1. a-InGaZnO₄ model prepared by cooling at 270 K/ps, In atom (with a share of the trapped electrons; neighbours O at 2.17, 2.24, 2.26, 2.26 and 2.49 Å; nearest metal In at 2.95 Å; 4.81 Å from the defect) at an O vacancy holding one H (charge -1; as H on metal; the missing O was bonded to 2 In and 1 Ga; nearest metals Ga at 1.6 Å, In at 2.1 Å, In at 2.7 Å, Ga at 3.5 Å and Ga at 3.6 Å): LAK ΔSCF on r²SCAN geometries (remark: not checked against measurements; a learned potential made the glass; it may ionize in a larger cell; metals trap two of the electrons, and in HSE06 such forms are almost never as stable as charge +1; without the cell's charged background, about 0.2 eV higher per unit of positive charge) EB(In 3d) − ⟨EB(In 3d, defect-free film)⟩ -0.16 eV